DFT results

Within r2SCAN on r2SCAN+rVV10 geometries, a surface Ta atom (bonded to 6 O; 3.8 Å below the adsorbate-free surface's top heavy atom) beside intact adsorbed HfCl4 on a-Ta₂O₅ functionalized with OH at 4.7 groups/nm² (adsorbate coverage of 0.79 per nm²) (remark: one small patch, and a learned potential made the glass; the surface is metastable, as it has a lower form) is found to have a Ta Bader charge (ground state) of 2.93 e and a net Bader charge of the core-ionized tantalum atom, core-hole charge included of 2.82 e.